Calculated properties

| Formula | Space group | Case | Theory | Result |
|---|---|---|---|---|
| Fe3Al2Si3O12 | No. 9 | - | r2SCAN+U | calculated smallest direct band-gap energy Eg,dir 3.20 eV |
| Mg5RuTe36O78 | No. 143 | - | DFT-HSE06 | calculated Eg^SOC 1.97 eV |
| MnAuHg | No. 38 | - | DFT-r2SCAN | total magnetic moment per atom 0.0 μB per atom |
| SrCaBi6 | No. 225 | - | r2SCAN+rVV10 | G-modulus 13 GPa; modulus of elasticity 36 GPa |
| NbCu2Au15In2(32-1) surface | No. 12 | - | DFT-r2SCAN | molecular H2 adsorption energy (DFT, r2SCAN) -0.57 eV |
| Cs2GeCl4 | No. 62 | - | r2SCAN+rVV10 | bulk modulus K 15 GPa |
| Fe3Co9Al4 | No. 221 | - | DFT-r2SCAN | bulk modulus K 198 GPa |
| Ca7Ta8O27 | R3m | ion: O, by: vacancy, directions: 1 | HSE06 (on a learned potential's structures, which DFT didn't relax again where its forces were small, with any size correction from that potential's own relaxations, and in HSE06's lattice) | O vacancy migration barrier along the lowest-energy path (HSE06) 3.55 eV |
| Mo3Te2O15 | No. 9 | - | DFT-HSE06 | calculated band gap Eg 2.9 eV |
| Mo3AlB8(10-11) surface | No. 191 | - | DFT-r2SCAN | surface energy per unit area 1.6 J m⁻² |
| TbNiP | P63/mmc | (10-12) surface, no spin | DFT-r2SCAN | surface energy per unit area 1.4 J m⁻² |
| scandium orthoaluminate (ScAlO3) | No. 148 | - | DFT (LDA) | total magnetic moment per atom 0.0 μB per atom |